Simulation summary

Task: estimate the r²SCAN+rVV10 result for rearranged amorphous SiO$_2$ with free OH groups after adsorption of 2.8 HCl/nm² (surface area of 1.45 nm² per cell) (remark: a rebuilt layer, which a real surface needn't reach; one patch of a glass that a learned potential made).
Answer: ⟨d(Cl–Si)⟩ for added Cl bonded to 1 Si 2.026 Å

Task: estimate the r2SCAN result for an extra Ni atom in amorphous HfAl2O5 (charge +2, mean over cells) (remark: a learned potential made the glass).
Answer: Q$_{Bader}$(Ni) at the initial minimum of the migration path 1.24 e, net spin moment at the start of migration 2 μB, Ni nearest-neighbor distance before migration 1.92 Å and E$_{strain}$ of the glass (initial state of migration) 1.76 eV

Q: What does LAK on r²SCAN geometries give for an O atom (bonded to 3 In and 1 Ga; 3.73 Å from the defect) at an O vacancy with one H 2.9 Å away (charge -1; as H on metal; the missing O was bonded to 2 In, 1 Ga and 1 Zn; the metals nearest to the vacant site are Ga at 1.4 Å, In at 2.0 Å, In at 2.2 Å, Zn at 2.4 Å and Ga at 3.2 Å) in amorphous mixed oxide of indium, gallium and zinc in the atomic proportions 3:1:1 (remark: such values missed their lab check; a learned potential made the glass; the structure isn't a minimum in HSE06; it may ionize in a larger cell; metals trap two of the electrons, and in HSE06 such forms are almost never as stable as charge +1)?
A: The ¹⁷O quadrupolar coupling constant C_Q is -2.17 MHz.

Task: estimate the r2SCAN result for a Ga atom (neighbours O at 1.82, 1.85 and 1.86 Å; H at 1.67 Å; nearest metal Zn at 2.94 Å; 1.67 Å from the defect) at an O vacancy holding one H (charge -1; as H on metal; the missing O was bonded to 1 Ga and 3 Zn; nearest metals Ga at 1.8 Å, Zn at 1.9 Å, Zn at 2.5 Å, Zn at 2.9 Å and Zn at 3.3 Å) in amorphous mixed oxide of indium, gallium and zinc in the atomic proportions 2:1:3 (remark: such values missed their lab check; a learned potential made the glass; it may ionize in a larger cell; metals trap two of the electrons, and in HSE06 such forms are almost never as stable as charge +1; the sign means little, as η is near 1).
Answer: C_Q(⁷¹Ga) -15.5 MHz and quadrupolar asymmetry parameter η$_Q$ 0.95

Q: What does ωB97M-V//ωB97X-D3(BJ) give for the gas-phase dissociation Mn(OH)(Me-amd)⁻ → Mn(Me-amd) + OH⁻ (Me-amd: N,N'-dimethylacetamidinato) (remark: not checked against measurements; spin-contaminated)?
A: The E$_{diss}$ at 0 K is 2.87 eV.

Task: estimate the HSE06 result for a nitrogen dopant on a carbon site paired with hydrogen in an interstitial position (N$_{C}$–H$_{i}$) in 4H-carborundum (ground-state configuration in each charge state) (remark: the pair may not be bound; it may have changed its form; not checked against measurements).
Answer: (+2/0) charge transition level above the VBM at +2% biaxial strain in the (001) plane 1.130 eV

Q: What does r2SCAN give for a substitutional bismuth dopant paired with a substitutional silicon dopant (Bi$_{Ge}$–Si$_{Ge}$) in germanium-I (at the measured lattice, charge +1, C3v symmetry, atom: the defect's Si, with 3 Ge and 1 Bi as neighbours)?
A: The on-site force constant along the stiffest axis (all other atoms fixed) is 13.1 eV/Å², the second-largest eigenvalue of the single-atom Hessian (all other atoms frozen) is 13.1 eV/Å² and the on-site force constant along the softest direction (all other atoms fixed) is 10.8 eV/Å².

Task: estimate the HSE06 on r²SCAN geometries result for a Zn atom (with a share of the trapped electrons; neighbours O at 1.91, 1.95 and 2.02 Å; nearest metal In at 2.60 Å; 2.06 Å from the defect) at an O vacancy with one H 3.1 Å away (charge -1; as H on metal; the missing O was bonded to 2 Ga and 1 Zn; the metals nearest to the vacant site are In at 1.8 Å, Zn at 2.1 Å, Ga at 2.7 Å, In at 3.0 Å and Ga at 3.1 Å) in amorphous mixed oxide of indium, gallium and zinc in the atomic proportions 1:1:2 (remark: such values missed their lab check; a learned potential made the glass; it may ionize in a larger cell; metals trap two of the electrons, and in HSE06 such forms are almost never as stable as charge +1).
Answer: ⁶⁷Zn quadrupolar coupling constant C_Q 23.6 MHz and quadrupolar asymmetry parameter η$_Q$ 0.38